First-principles data

bixbyite scandium oxide, migration of the Ge interstitial, path: the lowest for long-range travel, charge +4
functional: DD-r²SCAN
remark: not checked against measurements
ΔP$_{min}$, lowest principal value of the transition-state elastic dipole tensor less the orientational average of the ground-state one (P > 0 for expansion): -8.2 eV
middle eigenvalue of ΔP = P$_{saddle}$ − ⟨P$_{ground}$ state⟩, with ⟨ ⟩ the average over orientations (positive for lattice expansion): 7.6 eV
max. principal value of the migration dipole tensor, transition state minus orientational average of the ground state (> 0 for expansion): 20.8 eV